{"compound": "TaN", "space_group": "P-6m2", "system": "O bound to the N vacancy, O coordination: 6 Ta + 8 N", "method": "DFT (r2SCAN)", "closest O-Ta contact [Å]": 2.26, "closest O-N contact [Å]": 2.89, "off-centre distance of oxygen from the closest ideal nitrogen site (vacated) [Å]": 0.00}